Calculated properties

## MoCl5 + OH dissociation channel of the isolated MoCl5(OH) molecule
CCSD(T)//ωB97X-D3(BJ) results
remark: not checked against measurements; some of this molecule's thresholds have a large triples correction
bond dissociation energy at 0 K: 2.03 eV

## gas-phase dissociation MnCp(CO)2(N2) → MnCp(CO)(N2) + CO
PBE0-D3(BJ)//ωB97X-D3(BJ) results
remark: not checked against measurements; the double hybrid and the other functionals disagree; a ground state's spin is unsure
bond dissociation energy at 0 K: 1.74 eV

## gas-phase dissociation WCl5(OSiMe3) → WCl4(OSiMe3) + Cl
r2SCAN-D4//ωB97X-D3(BJ) results
remark: not checked against measurements
bond dissociation energy at 0 K: 2.58 eV

## gas-phase dissociation Ti(NMe2)3(SMe) → Ti(NMe2)2(SMe) + NMe2
r2SCAN-D4//ωB97X-D3(BJ) results
remark: not checked against measurements
bond dissociation energy at 0 K: 3.37 eV